Sc2BiSbSe6 (Cm), strained +1.5% in shear between [001] and [010]
functional: r²SCAN+D3(BJ)
energy relative to the unstrained cell: 0.588 meV/atom
shear stress: 0.485 GPa

Y2NiPdAs2 (Pmc2_1), under uniaxial strain of +1.6% in the [010] direction
functional: PBEsol
volume: 18.6 Å³/atom

CsGeBiI6 (P-31c)
functional: HSE06
density: 4.179 g/cm³
mean distance to the nearest neighbour: 3.124 Å
lattice constant a: 7.844 Å
lattice constant c: 17.54 Å

W2VCo2Si4 (P3m1)
functional: HSE06
volume: 14.3 Å³/atom

Cu5AuSn2 (Amm2), ε_biax = -2.25% in the (001) plane, all other strains zero
functional: PBEsol
density of states within about 0.2 eV of the Fermi level: 0.247 states/eV per atom
energy relative to the unstrained cell: 15.22 meV/atom
mean in-plane stress, positive in tension: -7.525 GPa

YNiAl4Ga2 (R-3m)
functional: r2SCAN
energy of formation: -0.41 eV/atom

lithium zinc germanate (Li2ZnGeO4) (I-42m)
functional: PBEsol
mean electron mass: 0.37 m_e

La4Zn2Ga (R-3m)
functional: HSE06
volume: 29.5 Å³/atom

SrMoS4 (I4_1/amd)
functional: B3PW91
calculated smallest direct gap: 2.304 eV

tin diselenide (SnSe2) (P6_3/mmc)
functional: r²SCAN+D3(BJ)
density: 6.151 g/cm³
mean distance to the nearest neighbour: 2.779 Å
lattice constant a: 3.796 Å
lattice constant c: 11.97 Å
shortest distance from Sn to another atom: 2.779 Å
measured: SnSe2 (trigonal, P-3m1): density = 6.01 g/cm³

Rn (P6_3/mmc)
functional: HSEsol
calculated smallest direct gap: 5.991 eV
hole mass (harmonic mean over directions): 1.649 m_e

CrNi3 (Pmmm), +1% biaxial strain in the (001) plane
functional: optB86b-vdW
calculated band gap: 0.00 eV